1. non-crystalline SiBCN with 8 atom % H (represented by Si28B24N54C8H10), reaction B-C + CH3OH → B-OCH3 + H-C of one molecule with one B-C bond, at one 1.55 Å bond picked as typical, with the attacked B bonded to 2 N and 1 C, and the leaving C to 2 B and 2 Si at angles of 99°, 111° and 118° to the bond, with the molecule beside it, before it reacts: r²SCAN+rVV10 (remark: the glass is a bond-switching model) distance from the attacked B to the leaving C 1.55 Å, distance from the attacked B to the molecule's O 3.77 Å, distance from the molecule's O to the transferred H 0.99 Å, distance from the leaving C to the transferred H 6.10 Å